compound, system, method, remark, result
a-HfO2 with an OH site density of 6.7 sites/nm², "reaction O-H* + GaMe3 → O-GaMe2* + CH4 (GaMe3 = trimethylgallium) at a full inhibitor layer of (dimethylamino)trimethylsilane (bound by SiMe3(NMe2) + H* → SiC3H9* + C2H7N; 2.5 per nm²), less one molecule per cell,, cell footprint 1.19 nm², gas pressure set to 10 Pa", transition-state theory on rev-vdW-DF2//r2SCAN+rVV10, not checked against measurements; one patch of a glass that a learned potential made; with estimated vibrations, "log10 of the net rate per site in s⁻¹ at 150 °C, for this reaction in the absence of competing ones 3.7; log10 of the net rate per site in s⁻¹ at 250 °C, for this reaction in the absence of competing ones 2.6; log10 of the net rate per site in s⁻¹ at 350 °C, for this reaction in the absence of competing ones 1.9"
bare TiN(100), "tricarbonyl(trimethylenemethane)ruthenium adsorbed on a full inhibitor layer of 2,2,6,6-tetramethyl-3,5-heptanedione (enol) (bound by Hthd → C11H19O2* + ½ H2; 1.7 per nm²), less one molecule per cell,, 1.78 nm² cell, gas at 10 Pa", transition-state theory on r2SCAN+rVV10, not checked against measurements; its electronic state is in doubt; with estimated vibrations, "log₁₀ of the equilibrium fractional surface coverage of the undissociated molecule at 250 °C, reactions excluded -1.0"
a-SiO2 with an OH site density of 4.1 sites/nm², "HfCl4 adsorbed on a full inhibitor layer of benzoic acid (bound by PhCOOH + OH* → C7H5O2* + H2O; 3.4 per nm²), less one molecule per cell,, 1.45 nm² supercell", optB88-vdW//r2SCAN+rVV10, not checked against measurements; one patch of a glass that a learned potential made; the slab has a lower form, E_ads of the molecule (negative = bound) -1.60 eV
clean ruthenium (0001) surface, "bis(cyclopentadienyl)cobalt adsorbed on a full inhibitor layer of acetic acid (bound by AcOH → C2H3O2* + ½ H2; 7.6 per nm²), less one molecule per cell,, cell footprint 1.57 nm², gas pressure set to 10 Pa", transition-state theory on r2SCAN+rVV10, not checked against measurements; with estimated vibrations, "log₁₀ of the equilibrium fractional surface coverage of the undissociated molecule at 250 °C, reactions excluded -9.0"
clean copper (111) surface, "reaction Ta(NtBu)(NMe2)3 → Ta(NtBu)(NMe2)2* + NMe2* (Ta(NtBu)(NMe2)3 = (tert-butylimido)tris(dimethylamido)tantalum), 1.48 nm² supercell", RPBE//r2SCAN+rVV10, r2SCAN+rVV10 missed its lab check on barriers, activation barrier from the adsorbed state 0.65 eV; apparent barrier (transition state vs. separated reactants) 2.19 eV
clean tungsten (110) surface, "reaction MoO2Cl2 → MoO2Cl* + Cl* at a full inhibitor layer of aniline (bound by aniline → C6H6N* + ½ H2; 2.7 per nm²), less one molecule per cell,, 1.48 nm² supercell", r2SCAN+rVV10, -, reacting Mo···Cl separation at the transition state 3.34 Å; reacting Mo···W separation at the transition state 2.84 Å; reacting Cl···W separation at the transition state 2.62 Å